Compound	Space group	Case	Method	Remark	Surface energy σ [J/m²]	measured
YInN2(110) surface	P4/mmm, tetragonal	9.6 Å film	vdW-DF-cx	doubtful: it includes the strain energy of another functional's geometry	1.18	-
TaV4(110) surface	C2/m, monoclinic	4.1 Å film	PBE	-	2.59	-
Ta2O5(010) surface	Pmmn, orthorhombic	13.1 Å film	PET-OMAD-S (machine-learned potential)	doubtful	0.77	-
cubic GaAs(110) surface	-	14.1 Å film	PW91	doubtful: it includes the strain energy of another functional's geometry	0.61	surface energy = 0.73 J/m² (single crystal, (110) face, indentation bend fracture)
HInO2	Pmn21	(100) surface, 11.7 Å film	LDA	doubtful: it includes the strain energy of another functional's geometry	1.47	-
In6As3SbP2(10-10) surface	P31m, trigonal	19.3 Å film	SevenNet-l3i5 (machine-learned potential)	-	0.46	-
Heusler MnNi2Sn(110) surface	-	6.3 Å film	r2SCAN	doubtful: it includes the strain energy of another functional's geometry	1.30	-
Ti2SiGe	C2/m	(010) surface, 9.1 Å film	WC	doubtful: it includes the strain energy of another functional's geometry	1.77	-
Tl2FeGeTe4(100) surface	I-42m, tetragonal	4.1 Å film	SevenNet-l3i5 (machine-learned potential)	-	0.10	-
Cs2NiF6(110) surface	Fm-3m, cubic	9.4 Å film	PBE	doubtful: it includes the strain energy of another functional's geometry	0.19	-
naumannite (Ag2Se)	-	(001) slab, 15.4 Å film	PET-MAD-S 1.6 (machine-learned potential)	-	0.41	-
Cd3MgZn2O6(10-10) surface	P31m, trigonal	5.1 Å film	LDA	doubtful: it includes the strain energy of another functional's geometry	1.16	-
Au2Ag(0001) surface	P-3m1, trigonal	7.0 Å film	r2SCAN+rVV10	doubtful: it includes the strain energy of another functional's geometry	1.03	-
SrCu2Sb2	P4/nmm	(110) surface, 9.0 Å film	optB86b-vdW	doubtful: it includes the strain energy of another functional's geometry	0.79	-
LiBC(11-20) surface	P63/mmc, hexagonal	4.1 Å film	PET-OMAD-S (machine-learned potential)	-	3.11	-
MnCoPdNi(110) surface	Pmm2, orthorhombic	6.3 Å film	MACE-MPA-0 (machine-learned potential)	-	1.53	-